Computed values

DFT-PBEsol run on Sb_5/NH-TiN(111) (full NH layer on the next N sites), lowest form found, unreacted with the surface (remark: the same calculation in r2SCAN+rVV10 missed its lab check; an idealized termination) finished: Eb/n relative to isolated adatoms (positive = attractive) = 2.24 eV, detachment energy of one atom to an isolated adatom = 1.84 eV, average energy per atom needed to remove all atoms of the cluster from the surface to vacuum as free atoms = 2.59 eV, energy required to break up into separate 3- and 2-atom clusters on the surface = 2.22 eV
HSE06+D3(BJ)//r2SCAN+rVV10 run on Ag_6 on Si(100)-(2×1) fully terminated by H at one H per dimer atom, lowest form found, unreacted with the surface (remark: the same calculation in r2SCAN+rVV10 missed its lab check; rests on an intact structure that is metastable against reacting with the surface) finished: Eb/n relative to isolated adatoms (positive = attractive) = 0.67 eV, average energy per atom needed to remove all atoms of the cluster from the surface to vacuum as free atoms = 1.75 eV, energy required to break up into separate 4- and 2-atom clusters on the surface = 0.86 eV